When CuFeBr3Cl (space group P1) is calculated with r2SCAN+U+rVV10, the max. atomic-sphere spin moment m_s is 3.78 Bohr magnetons. We ran r2SCAN on Fe3 Hf1 Ti2 (space group P4/mmm) and found that its max. atomic-sphere spin moment m_s is 1.06 Bohr magnetons. When Cu3S2F2 (space group P21/c) is calculated with r2SCAN, the max. atomic-sphere spin moment m_s is 0.48 Bohr magnetons and the min E(other magnetic orders) − min E(altermagnetic orders) is -8.1 meV per magnetic atom. We ran r2SCAN on Zn2InRuO6 (space group C2/c) and found that its max. atomic-sphere spin moment m_s is 1.46 Bohr magnetons. When FeNb3S6 (space group P6322) is calculated with r2SCAN, the max. atomic-sphere spin moment m_s is 3.26 Bohr magnetons and the min E(other magnetic orders) − min E(altermagnetic orders) is -50 meV per magnetic atom. As measured, it has an ordered moment of 3.8 μB (for Fe, 4.2 K). When Cu2 La2 O5 (space group Pbam) is calculated with r2SCAN, the max. atomic-sphere spin moment m_s is 0.51 Bohr magnetons and the min E(other magnetic orders) − min E(altermagnetic orders) is -94 meV per magnetic atom. When Mn1 Na2 O2 (space group C2/c) is calculated with r2SCAN+U, the max. atomic-sphere spin moment m_s is 3.95 Bohr magnetons and the min E(other magnetic orders) − min E(altermagnetic orders) is -20 meV per magnetic atom. When Au1 Mn4 Zr5 (space group P4/mmm) is calculated with r2SCAN, the max. atomic-sphere spin moment m_s is 3.70 Bohr magnetons.